| Formula | Space group | Method | Result |
|---|---|---|---|
| Zn₂GeSiP₄ | I-4 | DD-PBE0 | computed max. energy gap near EF 1.627 eV; computed ε(lowest unoccupied) − ε(highest occupied) 1.627 eV |
| Zr₅RuCo₄ | P4/mmm | MACE-MPA-0 (machine-learned potential) | bulk modulus K 136 GPa |